Simulation summary

With r2SCAN on r2SCAN+rVV10 geometries, we obtain for a t-Hf0.5Zr0.5O2 (001) slab in vacuum (P42/nmc, 4 cation layers) (hkl relative to a 3.6 Å × 3.6 Å × 5.2 Å cell, alternating Hf and Zr cation planes, each surface covered with 2 H2O per 26 Å² cell) (remark: the same calculation in r2SCAN+rVV10 missed its lab check; the bare film is only metastable; it may have no barrier to the lower form; only metastable) an energy change from the bare film (per H2O taken up, negative if favorable) of -1.146 eV.